DFT results

optB88-vdW//rev-vdW-DF2 gives the surface reaction O2(a) → 2 O(a) on ruthenium (10-15) precovered with 1.2 dmpd per square nanometre (1.69 nm² cell, dmpd: 2,4-dimethylpentadienyl) (remark: the same calculation in rev-vdW-DF2 missed its lab check on clean surfaces' barriers; the clean surface's value is doubtful; the clean surface's cell may differ in width) a change in transition-state energy from the clean surface, with both energies relative to the gas of -0.15 eV.